First-principles data

Task: estimate the PET-OMat-S (machine-learned potential) result for InGa2N3 in P3m1 (sheared by +6.75% between the [11-20] and [0001] axes).
Answer: E_strain 12.43 meV per atom and shear stress τ 4.474 GPa

Task: estimate the PBE0 result for Ba2SnTiO6 in Fm-3m (+2% biaxial strain in the (001) plane).
Answer: computed smallest direct gap 4.708 eV

Task: estimate the DFT-PBEsol result for MnFePd6 in P4/mmm (-0.75% biaxial strain in the (001) plane).
Answer: strain along the (001) plane normal 0.951 %

Task: estimate the DFT-PBEsol result for TaVMoO8 in Cm (at 7.5 GPa).
Answer: average electron effective mass 1.07 m_0

Task: estimate the MACE-MPA-0 (machine-learned potential) result for TaTiN2 in P-6 (+0.75% isotropic strain within the (0001) plane).
Answer: volume per atom 11 Å³/atom

Q: What does DFT-PBE give for Y10Ge3Si3 in P-62m (-1.5% uniaxial strain along [0001]) (remark: doubtful: the average over energy may be far from the value at the Fermi level itself, and can even change the other way)?
A: The density of states within about 0.4 eV of the Fermi energy is 0.657 states/eV per atom.

Task: estimate the PBE+D3(BJ) result for NiBrI in R3m.
Answer: largest local magnetic moment (spin contribution) 1.257 Bohr magnetons

Q: What does DFT-PBE give for Ti3CoSi8 in Pm-3m (in the unit cell of CoNi3Si8)?
A: The average nearest-neighbor distance is 2.209 Å and the average of the 8 shortest interatomic distances from the Ti site is 2.416 Å.